Crystal & Theory & Remark & Result \\
\hline
single Ta-for-Mo substitution in a freestanding 2H-MoS2 monolayer strained in plane to εxx = εyy = +4% & r2SCAN+rVV10 & not checked against measurements & formation energy of the neutral defect, referenced to bcc Ta and bcc Mo -1.00 eV \\
rhodium atom replacing tungsten in a free-standing 2H-WS2 monolayer & r2SCAN+rVV10 & a lower bound, as the guest's own compounds aren't counted; not checked against measurements & formation energy at q = 0 under tungsten-rich conditions with face-centered cubic rhodium as the Rh source 3.79 eV; formation energy at q = 0 under sulfur-rich conditions with face-centered cubic rhodium as the Rh source 1.24 eV \\
O/2H-WSe2 (adatom on a free-standing monolayer, εxx = εyy = +4%) & HSE & the same atoms are lower as another defect; not checked against measurements & neutral defect formation energy referenced to O2 gas 0.56 eV \\
Sn-site Bi in free-standing 1T-SnS2 single layer & HSE & not checked against measurements & ΔHf for q = 0 with solid Bi and α-Sn as reservoirs 1.64 eV \\
substrate-free 1L 2H-MoSe2 with one Ag adatom & r2SCAN+rVV10 & not checked against measurements & neutral-state formation energy with face-centred cubic silver as the reference phase 2.32 eV \\
N-site W substitutional in a freestanding hexagonal BN sheet & r2SCAN+rVV10 & depends on the cell's size; a lower bound, as the guest's own compounds aren't counted; not checked against measurements & E_f (q = 0, B-rich, μ_W = μ(bcc W)) 8.93 eV; E_f (q = 0, N-rich, μ_W = μ(bcc W)) 11.61 eV \\
C on the Se sublattice in 2D Janus MoSSe (2H, free-standing monolayer) & HSE & not checked against measurements & formation energy when neutral (from graphite and solid Se) 3.37 eV \\
Se on Pt's site in free-standing monolayer 1T-PtSe2 & rev-vdW-DF2 & depends on the cell's size; not checked against measurements & formation energy when neutral (from solid Se and fcc Pt) 1.44 eV; energy of formation when neutral, platinum-rich environment 1.87 eV; energy of formation when neutral, selenium-rich environment 0.56 eV \\
Zn on In's site in free-standing monolayer InSe & HSE & a lower bound, as the guest's own compounds aren't counted; not checked against measurements & E_form (neutral, In-rich, hcp Zn reservoir) 0.84 eV; E_form (neutral, Se-rich, hcp Zn reservoir) -0.45 eV \\
boron interstitial embedded in the layer of an unsupported 2H-MoTe2 monolayer & HSE & not checked against measurements & formation energy of the neutral defect relative to α-B 1.28 eV \\